cubic cesium [Im-3m], (1 0 0) face, terminated by Cs over Cs; DFT (r2SCAN); tensile surface stress averaged over directions: 0.1 N/m
SrCaSe2 [R-3m], (21-34) surface, ending in SrCaSe2 over SrCaSe2; r2SCAN+rVV10; tensile surface stress averaged over directions: 0.5 N/m
CeMg2Ni9 [R-3m], (01-12) surface, ending in 3 Ni over Mg; DFT (r2SCAN); tensile surface stress averaged over directions: 1.2 N/m
orthorhombic magnesium heptaboride [Imma], (0 1 1) face, terminated by 2 B over MgB<sub>2</sub>; DFT (r2SCAN); tensile surface stress averaged over directions: 1.7 N/m
tetragonal YRh<sub>2</sub>Ge<sub>2</sub> [I4/mmm], (0 0 1) face, terminated by a half-occupied layer of Y over Ge; DFT (r2SCAN); tensile surface stress averaged over directions: 0.7 N/m
B2 ScAl [Pm-3m], (1 1 1) face, terminated by a half-occupied layer of Al over Sc; DFT (r2SCAN); tensile surface stress averaged over directions: 1.6 N/m
Y3Au [Pnma], (010) surface, ending in Y over YAu; DFT (r2SCAN); tensile surface stress averaged over directions: 0.2 N/m
hexagonal ruthenium monoboride [P-6m2], (0001) face, terminated by a half-occupied layer of B over Ru; DFT (r2SCAN); tensile surface stress averaged over directions: 0.9 N/m
tetragonal Zr<sub>2</sub>Co<sub>2</sub>In [P4/mbm], (1 1 0) face, terminated by a half-occupied layer of In over Zr; DFT (r2SCAN); tensile surface stress averaged over directions: 1.4 N/m
tetragonal KSn<sub>2</sub>Cl<sub>5</sub> [I4/mcm], (1 0 2) face, terminated by Sn over Cl; r2SCAN+rVV10; tensile surface stress averaged over directions: 0.1 N/m
tetragonal In<sub>2</sub>GaAs<sub>3</sub> [I-4m2], (0 0 1) face, terminated by a half-occupied layer of Ga over As; r2SCAN+rVV10; tensile surface stress averaged over directions: -0.1 N/m
tetragonal Ta<sub>4</sub>Rh<sub>5</sub>Sb<sub>5</sub> [I-4], (1 2 0) face, terminated by Ta<sub>4</sub>Rh<sub>5</sub>Sb<sub>5</sub> over Ta<sub>4</sub>Rh<sub>5</sub>Sb<sub>5</sub>; DFT (r2SCAN); tensile surface stress averaged over directions: 2.0 N/m
tetragonal B2CNi2Tb [I4/mmm, no. 139], (101) slab, terminated by a half layer of Tb over Ni; DFT (r2SCAN); tensile surface stress averaged over directions: 0.9 N/m
tetragonal Sc<sub>3</sub>C<sub>4</sub> [P4/mnc], (1 0 0) face, terminated by C (out of ScC<sub>3</sub>) over 2 Sc, ScC<sub>2</sub> (out of ScC<sub>3</sub>) and 2 C; DFT (r2SCAN); tensile surface stress averaged over directions: 1.2 N/m
orthorhombic FeIr<sub>2</sub> [Cmcm], (0 2 1) face, terminated by Fe over Ir; DFT (r2SCAN); tensile surface stress averaged over directions: 0.7 N/m
CaMgPb [Pnma], (101) surface, ending in Pb over Ca; DFT (r2SCAN); tensile surface stress averaged over directions: 0.3 N/m
tetragonal Fe<sub>4</sub>AlSi<sub>3</sub> [P4/mmm], (0 0 1) face, terminated by a half-occupied layer of AlSi over 2 Fe; DFT (r2SCAN); tensile surface stress averaged over directions: 2.1 N/m
Mn3As2 [C2/m], (101) surface, ending in As over As and 2 Mn; DFT (r2SCAN); tensile surface stress averaged over directions: 1.5 N/m
BaPt2InSn [P21/m], (100) surface, ending in Sn over Pt; DFT (r2SCAN); tensile surface stress averaged over directions: 0.8 N/m
hexagonal Nb<sub>4</sub>VS<sub>8</sub> [P6<sub>3</sub>/mmc], (0001) face, terminated by a half-occupied layer of V over 4 S; DFT (r2SCAN); tensile surface stress averaged over directions: -0.3 N/m
tetragonal Ba<sub>4</sub>Hf<sub>3</sub>S<sub>10</sub> [I4/mmm], (0 0 1) face, terminated by S over Ba; r2SCAN+rVV10; tensile surface stress averaged over directions: 0.5 N/m
famatinite Cu<sub>3</sub>SbS<sub>4</sub>, (0 0 1) face, terminated by a half-occupied layer of Cu over 2 S; DFT (r2SCAN); tensile surface stress averaged over directions: -0.1 N/m
NaLuS2 [R-3m], (0001) surface, ending in half a plane of Na over S; DFT (r2SCAN); tensile surface stress averaged over directions: -0.5 N/m
Mn(SO4)2 [C2/m], (100) surface, ending in O over S, O and 2 O; r2SCAN+U+rVV10; tensile surface stress averaged over directions: 0.1 N/m